Computed values

Crystal	Symmetry	System	Method	Remark	Surface formation energy [J/m2]	expt.
MoRuP(10-10) surface	P-62m	d_slab = 5.2 Å	r2SCAN+rVV10	doubtful: it includes the strain energy of another functional's geometry	2.94	-
Cu3Ni(111) surface	Pm-3m	d_slab = 8.2 Å	SevenNet-l3i5 (machine-learned potential)	-	1.38	-
MgZnSe2	R-3m	(10-10) surface, 7.7 Å film	MACE-MPA-0 (machine-learned potential)	-	0.50	-
Ba3Al3SiGe2	R32	(10-10) surface, 4.4 Å film	DFT-PBE	-	0.67	-
CoNiSi2	Pmc21	(110) surface, 8.2 Å film	DFT-PBEsol	-	2.04	-
wurtzite ZnTe	P63mc	(11-20) surface, 10.7 Å film	PET-MAD-S 1.6 (machine-learned potential)	-	0.32	ZnTe (F-43m): surface energy 0.56 J/m² ((110) face, fracture energy, fracture experiments)
MoCoSi(110) surface	F-43m	d_slab = 3.9 Å	DFT-PBEsol	doubtful: it includes the strain energy of another functional's geometry	2.37	-
Al6P3As2Sb(100) surface	C2	d_slab = 12.0 Å	SevenNet-0 (machine-learned potential)	-	0.71	-